First-principles data

Ca3Au5 [P-62m] / anisotropic Eliashberg theory in PBEsol / Tc obtained by solving the anisotropic Eliashberg equations 0.0 K
Y4NiCu3Si4 [P-6m2] / r2SCAN / E_form -0.76 eV per atom